Calculated properties

As2GaKSeSi3Zn (space group P3m1) by DFT-r2SCAN -> cell volume per atom 23.1 Å3/atom
Na3O4P (space group I-42m) by DFT-r2SCAN -> cell volume per atom 13.5 Å3/atom